DFT results

When Sb₂SeS₃ (Cm) is calculated with HSE06+D3, the SbSe₂–SbS₂ mixing energy (C2/m endmembers as reference) is 2.958 meV per atom. When a W substitutional on Cu in stannite-type Cu₂ZnGeSe₄ (substitution level 1/8) is calculated with HSE (remark: doubtful: a missing or small moment may come from starting with too little spin, or none), the computed energy gap between occupied and unoccupied states is 0.000 eV. We ran r2SCAN+D3(BJ) on the (110) surface of AgAlO2 (I-42d) (5.2 Å film) and found that its E_vac − E_CBM is 4.03 eV. When a neutral Ni vacancy in Y2IrNi (Fm-3m) (32-atom cell, from the pure elements) is calculated with optB88-vdW (remark: doubtful: it includes the strain energy of another functional's geometry), the energy of formation is 0.44 eV. We ran GGA-PBEsol on O substituting for F (site 2 of 3) in SbAuF6 (P-1) (1 in 24) and found that its substitution energy is 1.91 eV. When the (110) surface of SnGe3 (Pmm2) (10.6 Å film, hydrogen-capped) is calculated with HSE, the ionisation energy is 4.81 eV. When CaAgAsO₄ (I4̄) is calculated with TPSS, the computed maximum gap around the Fermi energy is 1.903 eV and the computed energy gap between occupied and unoccupied states is 1.903 eV. We ran HSE on CsK2Cu3Sb2 (R-3m) and found that its computed maximum gap around the Fermi energy is 1.746 eV and its computed energy gap between occupied and unoccupied states is 1.746 eV. We ran r²SCAN on an As substitutional on Se in MgCdSSe (Pmc2₁) (substitution level 1/8) and found that its total magnetic moment per cell is 1 μ_B and its largest on-site spin moment is 0.440 μ_B. When Cu₂PSe₄ (I4̄2m) is calculated with MS-B86bl, the electronic density of states near the Fermi level (within about 0.2 eV) is 0.855 states/eV per atom. When a (1 0 0) slab of ruthenium aluminum phosphide Ru₂AlP (Cmcm) (6.1 Å slab) is calculated with PET-MAD-S 1.6 (machine-learned potential), the specific surface energy is 2.21 J m-2. We ran GGA-PBEsol on the (100) surface of Ga2Al3As3Sb2 (Imm2) (4.1 Å film) and found that its E_vac − E_CBM is 4.00 eV. When La4Pt6ZnHgSn8 (I-42m) is calculated with SCAN (remark: doubtful: it includes the strain energy of another functional's geometry), the E_form is -0.98 eV/atom. We ran r²SCAN on Cs₂HfBr₄ClI (I4mm) and found that its elastic stiffness coefficient c33 is 16.40 GPa, its elastic stiffness coefficient c44 is 7.65 GPa, its Cs₂HfBr₅I–Cs₂HfCl₅I mixing energy (I4mm endmembers as reference) is 1.847 meV per atom, its isotropic Poisson ratio (VRH) is 0.262, its polycrystalline longitudinal sound velocity is 2.040 km/s and its polycrystalline transverse sound velocity is 1.159 km/s. We ran r²SCAN on a neutral native Pb interstitial in Ba₂PbB₆O₁₂ (R3̄) (42-atom cell, chemical potentials of the pure elements) and found that its energy of formation is 2.63 eV. When a (1 1 0) slab of Fe-Co-Pd compound Fe₂CoPd₃ (P4/mmm) (3.7 Å slab) is calculated with GGA-PBEsol, the vacuum work function is 4.82 eV. When a (1 0 1) slab of lanthanum titanium nitride La₃Ti₂N₆ (I4/mmm) (3.9 Å slab) is calculated with HSE (remark: doubtful: it includes the strain energy of another functional's geometry), the specific surface energy is 1.12 J m-2. When a neutral F interstitial defect in strontium calcium gallium oxide SrCaGa₄O₈ (Imm2) (28-atom cell, chemical potentials of the pure elements) is calculated with OFR2 (remark: doubtful: it includes the strain energy of another functional's geometry), the energy of formation is -1.06 eV. We ran DFT-LDA on a (101̄0) slab of Sc-Ir-Cu-Al compound Sc₄IrCu₂Al (R3̄m) (5.3 Å slab) and found that its electronic density of states near the Fermi level (within about 0.2 eV) is 0.907 states/eV per atom. We ran r²SCAN on the ruthenium tantalum niobium carbide Ru₄Ta₃NbC₆ (P1) and found that its mean bond length at the Nb site for 5-fold coordination is 2.235 Å. When a neutral Au vacancy (4-fold site) in La-Au-Zn-Ga compound La₂Au₃Zn₄Ga (P4̄m2) (30-atom cell, chemical potentials of the pure elements) is calculated with HSE (remark: doubtful: it includes the strain energy of another functional's geometry), the energy of formation is 1.10 eV. When neutral antisite Co on the Y sublattice (17-fold site) in Y-Co-Al compound Y₃Co₂Al₉ (C2/m) (28-atom cell, chemical potentials of the pure elements) is calculated with HSE (remark: doubtful: it includes the strain energy of another functional's geometry), the energy of formation is 3.51 eV. When a neutral vanadium vacancy (next to 8 V) in V-Rh compound V₈Rh (I4/mmm) (27-atom supercell) is calculated with rev-vdW-DF2, the electronic density of states near the Fermi level (within about 0.4 eV) is 1.165 states/eV per atom. We ran MACE-MPA-0+D3(BJ) (machine-learned potential) on SiGeS4 (I41/a) and found that its E_form is -0.54 eV/atom. When Nb₆TeSe (Pm3̄) is calculated with PET-OMAD-S (machine-learned potential), the VRH shear modulus G is 84.53 GPa, the isotropic Young's modulus in the Voigt–Reuss–Hill (VRH) scheme is 217.1 GPa, the highest Gamma-point phonon wavenumber of the calculated cell is 251.5 cm⁻¹, the Nb₃Te–Nb₃Se mixing energy (Pm3̄n endmembers as reference) is 14.89 meV per atom, the isotropic Poisson ratio (VRH) is 0.284 and the polycrystalline longitudinal sound velocity is 5.534 km/s. When the barium strontium gallium fluoride BaSrGa₂F₁₀ (C2) is calculated with HSE, the computed energy band gap is 8.22 eV. When a (1 0 0) slab of indium tantalum oxide InTaO₄ (Cmmm) (10.1 Å slab) is calculated with HISS, the E_vac − E_CBM is 6.03 eV. We ran GGA-PBEsol on an ultrathin sheet of Bi₂Sb₂S₃Se₃ (Pmc2₁) (1L) and found that its harmonic average of the effective mass of holes over crystal directions is 1.034 mₑ. When Fe substituting for Co (10-fold site) in ThCo9Si2 (I41/amd) (1 in 18) is calculated with r²SCAN, the electronic density of states near the Fermi level (within about 0.4 eV) is 0.942 states/eV per atom, the spin polarization near the Fermi level is -47.57 %, the total magnetic moment per cell is 24.41 μ_B and the largest on-site spin moment is 2.739 μ_B. When Na2PuCl6 (C2/m) is calculated with r²SCAN, the average volume per atom is 28.5 Å^3/atom. When a neutral Sn vacancy (6-fold site) in Sn2Ge3SiN8 (R3m) (28-atom cell) is calculated with r2SCAN+D3(BJ), the total magnetic moment per cell is 4 μ_B and the largest on-site spin moment is 0.547 μ_B. We ran HSE on Pt2SSe2Te (P21) (remark: doubtful: it includes the strain energy of another functional's geometry) and found that its E_form is -0.41 eV/atom.